Calculations on the tungsten nitride W2N3 [Cm] with r2SCAN meta-GGA yield an area of the smallest interface cell matching the AlN(0001) substrate to within 2% of 125 Å² and an in-plane strain for the best simple epitaxial match to (0001)-oriented AlN of 8.5 %.